We ran r2SCAN meta-GGA on Na₃B₅O₉·H₂O in No. 29 and found that its ΔE(VB1–VB2) is 0.00 eV.
When K₂TeBr₂Cl₄ in No. 87 is calculated with r2SCAN+rVV10, the ΔE(VB1–VB2) is 1.20 eV.
When NaIn(BF4)2 in P-3 is calculated with r2SCAN meta-GGA, the ΔE(VB1–VB2) is 2.47 eV.
We ran r2SCAN meta-GGA on Rb5SbO5 in C2 and found that its ΔE(VB1–VB2) is 0.31 eV.